- dissociation of adsorbed Mo(CH2CCH2) into Mo* and CH2CCH2* on Mo(111): r²SCAN+rVV10//rev-vdW-DF2 (remark: this method puts whole depositions too far uphill) reaction energy (each species adsorbed separately) 0.36 eV
- adsorbed SiH4 + adsorbed Br → adsorbed SiH3 + adsorbed HBr on Si-terminated TaSi2(10-12): r²SCAN+rVV10//rev-vdW-DF2 (remark: not checked against measurements) reaction energy (each species adsorbed separately) 1.25 eV
- clean (110) facet of W, reaction C6H13S* → C6H13* + S* at a full inhibitor layer of hexanethiol (bound by HexSH → C6H13S* + ½ H2; 6.1 per nm²), 1.48 nm² surface unit cell: r²SCAN+rVV10 (remark: this method missed its lab check on layers' densities and losses; the products may lie far above their lowest places; the reference surface relaxed to a lower form) reaction energy (to the adsorbed products) -0.12 eV
- amorphous Si3N4 with surface densities of 4.3 NH2 and 4.3 NH per nm², reaction CHO2* + H* → HCOOH at a full inhibitor layer of HCOOH (bound by HCOOH + NH2* → CHO2* + NH3; 4.3 per nm²), 1.16 nm² surface unit cell: ωB97M-V//r²SCAN+rVV10 (remark: r2SCAN+rVV10 missed its lab check on layers' densities and losses; its edge-sharing tetrahedra may be unusually reactive; one patch of a glass that a learned potential made; the slab has a lower form) reaction energy (to the separated products) 4.98 eV
- the reaction CHCHCHCHC* + O* → CHCHCCHC* + OH* on Co(0001): RPBE//rev-vdW-DF2 (remark: not checked against measurements) reaction energy (each species adsorbed separately) 0.47 eV
- the reaction Ti(N(CH3)2)3(NH2)(Cp)* → Ti(N(CH3)2)3Cp(NH)* + H* on N/Ti-terminated TiN(100): r²SCAN+rVV10//rev-vdW-DF2 (remark: this method puts whole depositions too far uphill) reaction energy (each species adsorbed separately) 0.34 eV
- the reaction Ir(EtCp)* + H* → Ir* + EtCpH* on Ir(111), EtCpH: 1-ethylcyclopentadiene: RPBE//rev-vdW-DF2 (remark: this method puts whole depositions too far uphill) reaction energy (each species adsorbed separately) 1.79 eV
- amorphous SiO2 film surface with an areal OH density of 4.1/nm², reaction GeH4 → GeH3* + H* (with the H going to the surface's O, opening one of the surface's Si-O bonds), 1.45 nm² surface unit cell: HSE06-D3(BJ)//r²SCAN+rVV10 (remark: not checked against measurements; one patch of a glass that a learned potential made; the reference surface relaxed to a lower form; the slab has a lower form) reaction energy (from the separated reactants to the adsorbed products) 0.32 eV